DFT (PBEsol) gives the indium chromium oxide In2CrO6 in P-31m, no. 162 (-3% uniaxial deformation along [0001]) an energy relative to the unstrained cell of 6.361 meV/atom and a uniaxial stress, positive in tension of -5.804 GPa.